Computed values

At the HSEsol level, the point defect V_Au^{0} in orthorhombic Au-Cu compound AuCu5 (Cmmm, No. 65) (cell size N_atoms = 36) shows a density of states within about 0.4 eV of the Fermi level of 0.230 states/eV per atom.
According to HISS, the point defect V_Ca^{0} in tetragonal Ca-Zr-Ir compound CaZrIr2 (P4/mmm, No. 123) (cell size N_atoms = 32) has a density of states within about 0.4 eV of the Fermi level of 0.285 states/eV per atom.
At the MGGAC level, Zn substituting for Cu (next to 6 Cu and 6 Ni) in CoNiCu2 (P-6m2) (6.25% Zn) shows a density of states within about 0.4 eV of the Fermi level of 0.642 states/eV per atom, a spin polarisation near the Fermi level of -46.15 %, a net spin moment of the cell of 17.58 μB and a largest spin moment on one atom of 1.940 μB.
At the PBEsol level, cubic V-Rh-Pt compound V6RhPt (Pm-3, No. 200) shows a density of states within about 0.4 eV of the Fermi level of 1.116 states/eV per atom.
At the r²SCAN level, the point defect Pb_Hf in trigonal CHf6N (P-31c, No. 163) (on 1 of 24 sublattice sites) shows a density of states within about 0.4 eV of the Fermi level of 0.609 states/eV per atom.
According to HSEsol, the point defect V_Cd^{0} (site 4 of 4) in orthorhombic Cd6SSe5 (Cmmm, No. 65) (cell size N_atoms = 24) has a density of states within about 0.4 eV of the Fermi level of 0.453 states/eV per atom.
According to PBEsol, a neutral Fe vacancy in BaFeP (P4/nmm) (24-atom cell) has a density of states within about 0.4 eV of the Fermi level of 0.844 states/eV per atom.
At the BEEF-vdW level, tetragonal Hf-Rh-Zn-Al compound HfRh4Zn2Al (P4/mmm, No. 123) shows a density of states within about 0.4 eV of the Fermi level of 0.261 states/eV per atom.